First-principles data

| Crystal | Space group | Case | Method | Result |
|---|---|---|---|---|
| cristobalite-like germanium(IV) selenide | I-42d, no. 122 | Ga_Ge | HSE06 | distance from the Ga atom to its nearest neighbour, Se (charge +1) 2.30 Å; displacement of the Ga atom from the lattice site (charge +1) 0.81 Å; distance from the Ga atom to its nearest neighbour, Se (charge -1) 2.40 Å; displacement of the Ga atom from the lattice site (charge -1) 0.01 Å |
| 2H-MoSe2 | P63/mmc | Ga on Mo's site | HSE06 | distance from the Ga atom to its nearest neighbour, Se (charge 0) 2.54 Å; displacement of the Ga atom from the lattice site (charge 0) 0.08 Å; distance from the Ga atom to its nearest neighbour, Se (charge -2) 2.51 Å; displacement of the Ga atom from the lattice site (charge -2) 0.09 Å |